Calculations on LaHf₂Zn₃In₆ (space group C2/m) with HSE yield a ΔHf of -0.27 eV/atom.

Calculations on ordered Ca₃Al₁.₅Ga₀.₅As₄ (space group P1) with GGA-PBEsol yield a ΔHf of -0.93 eV/atom.

Calculations on ordered In₀.₅Al₀.₅GaPBi (space group Amm2) with r2SCAN+D4 (remark: doubtful: it includes the strain energy of another functional's geometry) yield a ΔHf of -0.13 eV/atom.

With r²SCAN, we obtain for CaZnAgGa (space group F4̄3m) a ΔHf of -0.19 eV/atom.

When NbCo2 (Fd-3m) is measured, the formation enthalpy is -13.7 kcal/mol (298 K). Calculations on NbCo₂ (space group Immm) with RPA@PBEsol (remark: doubtful: it includes the strain energy of another functional's geometry) yield a ΔHf of 0.05 eV/atom.

With AM05, we obtain for Ba3Y4O9 (space group R3) (remark: doubtful: it includes the strain energy of another functional's geometry) a ΔHf of -3.14 eV/atom.

Calculations on BaAgIBr₂ (space group C2/m) with GGA-PBEsol yield a ΔHf of -1.48 eV/atom.

Calculations on HfTaNiSi₃ (space group Amm2) with DFT-LDA yield a ΔHf of -0.52 eV/atom.

Calculations on HgCrF₆ (space group R3̄) with vdW-DF-cx (remark: doubtful: it includes the strain energy of another functional's geometry) yield a ΔHf of -2.24 eV/atom.

With DFT-LDA, we obtain for ordered Ge₀.₁₂₅Si₀.₈₇₅ (space group Cmm2) (remark: doubtful: it includes the strain energy of another functional's geometry) a ΔHf of 0.12 eV/atom.

With HSE, we obtain for ordered Cd₀.₅Zn₀.₅Se (space group Pmc2₁) a ΔHf of -0.81 eV/atom.

With SevenNet-l3i5 (machine-learned potential), we obtain for Cs3SO4F (space group P-43m) a ΔHf of -2.04 eV/atom.

With MS0, we obtain for ordered Hf₀.₅Zr₀.₅S₂ (space group P3̄m1) (remark: doubtful: it includes the strain energy of another functional's geometry) a ΔHf of -1.67 eV/atom.

Calculations on AlBP2 (space group P3m1) with RPA@r2SCAN yield a ΔHf of -0.36 eV/atom.

Calculations on YSc₃S₄ (space group Pm3̄m) with r²SCAN yield a ΔHf of -2.13 eV/atom.

With r²SCAN, we obtain for AgAuZnCl4 (space group I-4) a ΔHf of -0.74 eV/atom.

With r2SCAN+SOC, we obtain for AgZr₂Sn (space group I4/mmm) a ΔHf of -0.34 eV/atom.

Calculations on ordered Sn₀.₂Ge₀.₁Si₀.₇ (space group Imm2) with GGA-PBEsol yield a ΔHf of 0.09 eV/atom.

With r²SCAN, we obtain for NbMo3 (space group P4/mmm) a ΔHf of -0.09 eV/atom.

Calculations on BaNa₂La (space group P4/mmm) with MS1 yield a ΔHf of 0.21 eV/atom.

Calculations on CaTi₂Ir₂ (space group I4/mmm) with rSCAN yield a ΔHf of -0.81 eV/atom.

With PBEsol+D3, we obtain for LaFCl₂ (space group P6₃/mmc) a ΔHf of -3.13 eV/atom.

With HSE, we obtain for InAl₂P₂Bi (space group P3m1) (remark: doubtful: it includes the strain energy of another functional's geometry) a ΔHf of -0.24 eV/atom.

Calculations on K₂HfH₆ (space group P6̄2m) with RPA@r2SCAN yield a ΔHf of -0.38 eV/atom.

Calculations on ordered Sc₂CS₀.₅Se₀.₅ (space group P6̄m2) with GGA-PBEsol yield a ΔHf of -1.33 eV/atom.

Calculations on ordered Sn₀.₄Ge₀.₆ (space group C2/m) with r2SCAN+rVV10 yield a ΔHf of 0.04 eV/atom.

Calculations on Ta2NbWAg2 (space group Cmmm) with optPBE-vdW yield a ΔHf of 0.29 eV/atom.

Calculations on ordered Mg₀.₂₅Zn₀.₇₅Te (space group P4̄3m) with r²SCAN yield a ΔHf of -0.67 eV/atom.

With TPSS, we obtain for Sc₂SbSe (space group P4/mmm) a ΔHf of -1.33 eV/atom.

With r2SCAN-L, we obtain for PtPdSi (space group P4/nmm) a ΔHf of -0.50 eV/atom.

With r2SCAN+D3(BJ), we obtain for Ti3S5Se (space group P3m1) a ΔHf of -1.38 eV/atom.

Calculations on CaAuCuSi₂ (space group I4̄m2) with MACE-MPA-0 (machine-learned potential) yield a ΔHf of -0.44 eV/atom.